Simulation summary

Ca3Ag2AuPSb2 [Amm2]; DFT-HSE06 (remark: doubtful: it includes the strain energy of another functional's geometry); mixing energy relative to Ca3Ag3PSb2 and Ca3Au3PSb2 in the P-62m structure -2.219 meV per atom